DFT results

compound & symmetry & case & theory & remark & result \\
\hline
brownmillerite dicalcium aluminate & - & calcium vacancy (V_Ca) & r²SCAN with HSE06 band edges & further charges may be stable & zero-phonon line for electron capture in charge state -1 3.87 eV; relaxation energy for electron capture in charge state -1 1.14 eV; mean phonon energy of the q → q − 1 electron-capture transition with q = -1 67 meV; lower bound on the Huang–Rhys factor S for electron capture in charge state -1 16.9; classical activation energy for non-radiative electron capture by a centre of charge -1 1.64 eV; emission maximum assuming radiative electron capture by a center of charge -1 2.73 eV \\
Mg₂Ni₃P & #166 & (0001)-oriented surface, P-terminated, with Mg beneath & DFT-r2SCAN & - & vacuum work function 3.7 eV \\
Sr6YAl(BO3)6 & R-3 & B vacancy & DFT-HSE06 & further charges may be stable & E(-/3-) - E_VBM 3.20 eV; E_CBM - E(-/3-) 3.62 eV \\
BaP₂Si₂ & #105 & phosphorus vacancy (V_P) & r²SCAN with HSE06 band edges & - & PL band width W(300 K) for electron capture by the +1 state 0.30 eV \\